r2SCAN predicts that a neutral nitrogen-site vacancy (V_N) in Ac3N2 in No. 166 (μ_N at the N-rich limit) has a defect formation energy of 2.9 eV.
r2SCAN predicts that the (211) Sc4CoRu3 surface in No. 139 has a work function of 3.5 eV.
r2SCAN predicts that Fe15Pt40Bi in No. 1 has a density of 17.63 g/cm³, an energy above competing phases of 95 meV/atom, a cohesive energy of 5.56 eV/atom and a states at Fermi level of 0.63 per eV per atom.
the study of a defect in HSE06 (with r2SCAN's lattice and size correction) gives chromium incorporated on the magnesium sublattice (Cr_Mg) in MgZnSeS in No. 156 a defect's donor level by HSE06, below the conduction-band bottom of 2.59 eV, a defect's acceptor level by HSE06, above the valence-band top of 2.46 eV and a defect's deepest level by HSE06, from the nearer band edge of 0.61 eV.